DFT results

| formula | system | functional | remark | result |
|---|---|---|---|---|
| dissociation of adsorbed CHC into adsorbed C2 and H on F-precovered Ru(0001) (11.8 F atoms per nm²) | 1.02 nm² cell | optB88-vdW//rev-vdW-DF2 | the same calculation in rev-vdW-DF2 missed its lab check on clean surfaces' barriers; the layer rearranges into a higher form than its reference, and a lower one may exist | activation barrier from the adsorbed reactant 1.96 eV; reverse activation barrier from the separately adsorbed products 0.36 eV; energy of the transition state less that on the clean surface, both relative to the gas 2.55 eV |
| reaction CO* → C* + O* on Si-terminated C49-TiSi2(021) (axes a < c < b) | - | optB88-vdW//rev-vdW-DF2 | the same calculation in rev-vdW-DF2 missed its lab check | activation barrier from the adsorbed reactant 0.80 eV; energy of the transition state relative to the gas-phase reactant -0.29 eV |
| the reaction Ru(PF3)2* → Ru(PF3)* + PF3* on Ru/Si-terminated CsCl-type RuSi(110) | - | optB88-vdW//rev-vdW-DF2 | the same calculation in rev-vdW-DF2 missed its lab check; an earlier saddle may be higher | activation barrier from the adsorbed reactant 1.25 eV |
| CH3NH2* → CH3NH* + H* on the Si-terminated NbSi2(10-12) surface | - | RPBE//rev-vdW-DF2 | the surface itself rearranges | activation barrier from the adsorbed reactant 0.99 eV |
| BH2Br(ads) → BHBr(ads) + H(ads) on the Mo(110) surface | - | optB88-vdW//rev-vdW-DF2 | the same calculation in rev-vdW-DF2 missed its lab check | activation barrier from the adsorbed reactant 0.58 eV; energy of the transition state relative to the gas-phase reactant -2.24 eV |
| the reaction SiOH* → OH* + Si* on Si-terminated tetragonal MoSi2(112) | - | RPBE//rev-vdW-DF2 | the surface itself rearranges | activation barrier from the adsorbed reactant 0.65 eV |
| dissociation of cyclo[C(CH2)CCHCHCH]* into cyclo[C(CH2)CCCHCH]* and H* on Sc/Si-terminated ScSi(010) (c < a < b setting) | - | r2SCAN+rVV10//rev-vdW-DF2 | the same calculation in rev-vdW-DF2 missed its lab check | activation barrier from the adsorbed reactant 1.51 eV |
| (CH3)3CNH* → (CH3)3CN* + H* on the Mo/N-terminated β-Mo2N(001) surface | - | optB88-vdW//rev-vdW-DF2 | the same calculation in rev-vdW-DF2 missed its lab check | activation barrier from the adsorbed reactant 1.05 eV |
| cyclo[CH(SiH3)CHCHCHCH]* -> (Cp)* + SiH3* on Ni/Si-terminated NiSi(111) | - | optB88-vdW//rev-vdW-DF2 | the same calculation in rev-vdW-DF2 missed its lab check; a much lower path may exist; the saddle is mainly another motion than the bond's breaking | activation barrier from the adsorbed reactant 1.63 eV; energy of the transition state relative to the gas-phase reactant -0.11 eV |
| surface reaction Al(CH3CH(CH2)CH3)Br(ads) → AlBr(ads) + CH3CH(CH2)CH3(ads) on Al-terminated γ-TiAl(110) | - | rev-vdW-DF2 | this method missed its lab check | activation barrier from the adsorbed reactant 0.42 eV |
| CH3CH(CH2)NC(CH3)NCH(CH3)CH3(a) → CH3CH(CH3)NC(CH3)NC(CH2)CH3(a) + H(a) on the Al-terminated (001) face of θ-CuAl2 | - | rev-vdW-DF2 | this method missed its lab check | activation barrier from the adsorbed reactant 0.98 eV |
| the reaction AlHCl2* → AlCl2* + H* on Ir(111) | - | rev-vdW-DF2 | this method missed its lab check; a bond is so stretched that an adsorbate may be little more than its pieces | activation barrier from the adsorbed reactant 0.17 eV |
| Co(NO)* dissociation to Co* + NO* over Al/Co-terminated CoAl(110) | - | rev-vdW-DF2 | this method missed its lab check; the saddle has no imaginary mode on a rigid slab; an earlier saddle may be higher | activation barrier from the adsorbed reactant 0.27 eV |
| dissociation of SiOC(CH3)(CHC(CH3)(O))* into acac* and Si* on Co(0001) | acac: acetylacetonate | optB88-vdW//rev-vdW-DF2 | the same calculation in rev-vdW-DF2 missed its lab check | activation barrier from the adsorbed reactant 0.47 eV |
| reaction cyclo[C(CH2CH3)CH2CH2CHCH]* → EtCpH* + H* on Co/Si-terminated CoSi2(110) | EtCpH: 1-ethylcyclopentadiene | RPBE//rev-vdW-DF2 | - | activation barrier from the adsorbed reactant 0.78 eV |
| Ti(NH3)F2(ads) → Ti(NH3)F(ads) + F(ads) on TiN(100) with mixed N/Ti termination | - | optB88-vdW//rev-vdW-DF2 | the same calculation in rev-vdW-DF2 missed its lab check | activation barrier from the adsorbed reactant 1.37 eV |
| the reaction CH3CH(CH2)OH* → CH3C(CH2)OH* + H* on Cu(111) | - | RPBE//rev-vdW-DF2 | - | activation barrier from the adsorbed reactant 0.95 eV |
| iodine transfer from adsorbed Ta(NH2)I2 to the N-terminated ε-TaN(10-11) surface to form adsorbed Ta(NH2)I | - | r2SCAN+rVV10//rev-vdW-DF2 | the same calculation in rev-vdW-DF2 missed its lab check | activation barrier from the adsorbed reactant 0.10 eV |
| the reaction Rh(C2H5)(PF3)2* → Rh(PF3)2* + C2H5* on Al/Rh-terminated RhAl(110) | - | rev-vdW-DF2 | this method missed its lab check | activation barrier from the adsorbed reactant 0.34 eV |
| cyclo[C(CH2CH3)CH2CH2CH2CH2]_ads → cyclo[C(CH2CH3)CH2CH2CH2CH]_ads + H_ads at the rhodium (211) surface | - | r2SCAN+rVV10//rev-vdW-DF2 | the same calculation in rev-vdW-DF2 missed its lab check; the slab's lower magnetic state isn't used | activation barrier from the adsorbed reactant 0.05 eV |
| AlH2(CH3)(ads) → AlH(CH3)(ads) + H(ads) on IrAl(110) with mixed Al/Ir termination | - | rev-vdW-DF2 | this method missed its lab check; a bond is so stretched that an adsorbate may be little more than its pieces | activation barrier from the adsorbed reactant 0.12 eV |
| reaction NH* → H* + N* on Si-terminated ZrSi2(021) (axes c < a < b) | - | r2SCAN+rVV10//rev-vdW-DF2 | the same calculation in rev-vdW-DF2 missed its lab check | activation barrier from the adsorbed reactant 1.53 eV |
| the reaction Hf(NH2)Cl2* → Hf(NH2)Cl* + Cl* on Hf/N-terminated HfN(100) | - | rev-vdW-DF2 | this method missed its lab check | activation barrier from the adsorbed reactant 0.32 eV |
| dissociation of cyclo[CH2CH2CH2CH2CH]* into cyclo[CH2CH2CH2CHCH]* and H* on the Ni-terminated (100) slab of δ-Ni2Si (b < a < c) | - | optB88-vdW//rev-vdW-DF2 | the same calculation in rev-vdW-DF2 missed its lab check | activation barrier from the adsorbed reactant 0.10 eV |
| the reaction MeCpH* → (MeCp)* + H* on Pt(111) | MeCpH: 1-methylcyclopentadiene | r2SCAN+rVV10//rev-vdW-DF2 | the same calculation in rev-vdW-DF2 missed its lab check | activation barrier from the adsorbed reactant 0.75 eV; energy of the transition state relative to the gas-phase reactant -2.15 eV |
| decomposition SiClCH2CHCH2* → SiCH2CHCH2* + Cl* over Si-terminated IrSi(011), indexed with b < a < c | - | rev-vdW-DF2 | this method missed its lab check; the saddle has no imaginary mode on a rigid slab | activation barrier from the adsorbed reactant 0.42 eV |
| CH3C(CH2)CH3* → CH3C(CH2)CH2* + H* on the Si-terminated Mo3Si(110) surface | - | RPBE//rev-vdW-DF2 | the reactant is unbound in this method, so this means little | activation barrier from the adsorbed reactant 0.71 eV |
| AlBr3* → AlBr2* + Br* on the Al-terminated Al3Ti(110) surface | - | RPBE//rev-vdW-DF2 | - | activation barrier from the adsorbed reactant 0.11 eV; energy of the transition state relative to the gas-phase reactant -1.17 eV |